First-principles data

PBE run on C2NbSi (R3m, no. 160), V(Si)^0, 28-atom cell finished: density of states within about 0.4 eV of the Fermi level = 0.295 states/eV per atom
rSCAN run on TiTaAl4 (Amm2), neutral Al vacancy (site 3 of 4), 36-atom cell finished: density of states within about 0.4 eV of the Fermi level = 0.405 states/eV per atom
WC run on GeSiSn2 (R3m, no. 160) finished: density of states within about 0.4 eV of the Fermi level = 0.208 states/eV per atom
PBEsol run on tetragonal rutile vanadium dioxide, Vac(V)^0, 24-atom cell finished: density of states within about 0.4 eV of the Fermi level = 0.383 states/eV per atom, spin polarisation near the Fermi level = 9.38 %, largest spin moment on one atom = 0.248 μB